Computed values

Formula  Case  Theory  Remark  Aluminum 2p3/2 core-electron binding energy shift (ΔCEBE) from the same level in the substrate [eV]
clean α-Al₂O₃(0001)  surface Al atom (bonded to 3 O, and to N of the adsorbate; 0.3 Å above the adsorbate-free surface's top heavy atom; one of 2 alike) beside intact adsorbed SiH(NMe2)3, surface coverage 0.73 nm⁻²  HSE06 ΔSCF on r2SCAN+rVV10 geometries  its lab check passed, but had no case like this  -0.29